Simulation summary

According to r2SCAN+rVV10, Tl2BiCu3Se4 (space group P-1) has a calculated band gap of 0.21 eV.
At the DFT-r2SCAN level, CsThAu₄ (0001) (space group No. 191) shows a surface energy of 0.32 J/m².
At the r2SCAN+rVV10 level, Cd₃Br₂ (011̄1) (space group No. 164) shows a surface energy of 0.08 J/m².
According to DFT-r2SCAN, HfPSe (space group No. 62) has a volume of 25.2 Å³ per atom.
At the DFT-r2SCAN level, Li₆Al₂GeO₈ (space group No. 2) shows a net magnetic moment of 0.00 μB per atom.
According to DFT-PBE, AcPt₃Zn₂ (space group No. 191) has a density of 13.81 g/cm³, an energy above competing phases of -88 meV/atom, a cohesive energy of 4.60 eV/atom and a states at Fermi level of 0.34 per eV per atom.
According to DFT-r2SCAN, YNiIn (space group No. 189) has a volume of 20.0 Å³ per atom.
According to HSE06, with the vacuum from r2SCAN+rVV10, α-lead(II) orthovanadate (001) has an ionisation energy by HSE06 of 6.19 eV and an electron affinity by HSE06 at the most stable face of 2.14 eV.
At the DFT-r2SCAN level, Nb₈P₈HS₈ (space group No. 65) (spin polarization neglected) shows a volume of 15.9 Å³ per atom.
At the DFT-r2SCAN level, Li₂PdH₂ (space group No. 139) shows a volume of 9.8 Å³ per atom.
At the DFT-PBE level, MoC on 1.8 nm HfO2 and 0.4 nm SiO2, cap plane with 1 Al, oxygen plane with 3 N shows a work of separation of 6.68 J/m².
According to HSE with exact exchange tuned to Koopmans' condition for each design, a hole in MgO under strains of −0.1% and +1% has a self-trapping energy of 0.344 eV, a hopping barrier of 0.110 eV and an energy left once the hole has gone of 0.000 eV.
According to DFT-r2SCAN, trizirconium tetranitride (Zr₃N₄) (space group No. 10) has a net magnetic moment of 0.00 μB per atom.
At the DFT-r2SCAN level, the (001) surface of BaRu2P2 (space group I4/mmm) shows a surface energy of 0.78 J/m².
According to DFT-HSE06, Ca₂ZnBi₂ (space group No. 36) has a calculated least direct gap of 0.42 eV.
According to DFT-r2SCAN, BaLaPt₂ (space group No. 59) has a calculated band gap of 0.00 eV.